Al3Ti [I4/mmm], off-center H on Al's site, the 2b Al site, D022 structure by r2SCAN (remark: not checked against measurements) → formation energy relative to the most stable H site in the extreme Al-rich limit, where a native defect has zero formation energy 2.19 eV, formation energy relative to the most stable H site in the extreme Ti-rich limit, where a native defect has zero formation energy 1.53 eV, ΔE_f relative to the most stable H site (midpoint chemical potentials) 1.86 eV
TiSi2 [Cmcm], point defect H_i by RPBE (remark: not checked against measurements) → formation energy relative to the most stable H site in the extreme Ti-rich limit, where a native defect has zero formation energy 0.92 eV, formation energy relative to the most stable H site in the extreme Si-rich limit, where a native defect has zero formation energy 0.33 eV, ΔE_f relative to the most stable H site (midpoint chemical potentials) 0.37 eV
NiAl [Pm-3m], point defect H_i by RPBE (remark: not checked against measurements) → formation energy relative to the most stable H site in the extreme Ni-rich limit, where a native defect has zero formation energy 0.00 eV, formation energy relative to the most stable H site in the extreme Al-rich limit, where a native defect has zero formation energy 0.33 eV, ΔE_f relative to the most stable H site (midpoint chemical potentials) 0.00 eV
CoSi2 [Fm-3m], point defect H_i by RPBE (remark: not checked against measurements) → formation energy relative to the most stable H site in the extreme Co-rich limit, where a native defect has zero formation energy 0.00 eV, formation energy relative to the most stable H site in the extreme Si-rich limit, where a native defect has zero formation energy 0.00 eV, ΔE_f relative to the most stable H site (midpoint chemical potentials) 0.00 eV